DFT results

At the r2SCAN level, SrZn2Sb2 (P-3m1, No. 164) (ε_biax = +4.5% in the (0001) plane) (remark: doubtful) shows a density of states within about 0.2 eV of the Fermi energy of 0.051 states/eV per atom.
According to PBE, cubic Laves phase YPt2 has a density of states within about 0.2 eV of the Fermi energy of 0.547 states/eV per atom.